Simulation summary

ordered Hf$_{1.5}$Zr$_{1.5}$Mo$_{2}$N$_{3}$S$_{4}$Br$_{3}$ in P3 / r2SCAN / net magnetization: 0.00 μ_B/atom
PdHf$_{18}$Sn$_{5}$O$_{48}$ in C2 / B3LYP / net magnetization: 0.00 μ_B/atom